First-principles data

Crystal & Symmetry & System & Theory & Remark & Result \\
\hline
Ti$_{2}$GeN & P6$_{3}$/mmc & - & phonons alone in r2SCAN, at 300 K & - & conduction-electron mean free path at 300 K calculated with r2SCAN plus any correction for spin-orbit interaction 5.7 nm; phonon-limited electrical resistivity at 300 K 19.37 μΩ·cm \\
MgSnAsP & Pna2$_{1}$ & - & DFT-r2SCAN & - & formation energy -0.4 eV/atom \\
ordered Ga$_{0.2}$Al$_{0.8}$As & I$\bar{4}$ & - & DFT-HSE06 & - & volume per atom 23 Å^3/atom \\
Ag$_{2}$Zr(PO$_{4}$)$_{2}$ & P$\bar{3}$ & - & BSE on r2SCAN & - & linear dichroism in O K-edge XAS 0.76 Mb; BSE core-exciton binding energy of the first O K-edge peak 1.4 eV \\
Rb6PdH2 & I4/mmm & - & r2SCAN+rVV10 & the magnetic order is undecided & net magnetization 0.0 μB/atom \\
Hf$_{2}$BBi & P6$_{3}$/mmc & - & r2SCAN+rVV10 & - & net magnetization 0.0 μB/atom \\
LiNbRhIn & F-43m & - & DFT-r2SCAN & - & net magnetization 0.0 μB/atom \\
SiC & P-3m1 & carriers: holes & a thermal average over PBEsol's bands (fitted to HSE06's, with spin-orbit coupling) & - & hole conductivity effective mass (HSE06 bands) 1.014 m_e \\